{"compound": "UWC2", "space_group": "Pnma", "system": "(001) surface, 16.5 Å film", "method": "LDA+SOC", "remark": "doubtful: it includes the strain energy of another functional's geometry", "surface energy [J/m2]": 3.51}
{"compound": "anticotunnite Li₂O (010)", "system": "9.3 Å film", "method": "HSE06", "surface energy [J/m2]": 0.84}
{"compound": "ZrMnGe2", "space_group": "P4/nmm", "system": "(100) surface, 11.2 Å film", "method": "GGA-PBEsol", "surface energy [J/m2]": 1.99}
{"compound": "Hf2CSi", "space_group": "P63/mmc", "system": "(11-20) surface, 6.5 Å film", "method": "HSE06", "remark": "doubtful: it includes the strain energy of another functional's geometry", "surface energy [J/m2]": 2.29}
{"compound": "tetragonal MgLa₂ (110)", "space_group": "P4/mmm, No. 123", "system": "5.3 Å film", "method": "SG4", "remark": "doubtful: it includes the strain energy of another functional's geometry", "surface energy [J/m2]": 0.85}
{"compound": "cubic Mn₂FeGe (110)", "space_group": "F4̄3m, No. 216", "system": "4.0 Å film", "method": "r²SCAN", "remark": "doubtful", "surface energy [J/m2]": 1.11}
{"compound": "Tl5Br4I", "space_group": "C2/m", "system": "(110) surface, 8.9 Å film", "method": "GGA-PBEsol", "surface energy [J/m2]": 0.17}
{"compound": "trigonal Ca₂Cu₃ (112̄0)", "space_group": "P3̄m1, No. 164", "system": "8.2 Å film", "method": "r²SCAN", "surface energy [J/m2]": 0.91}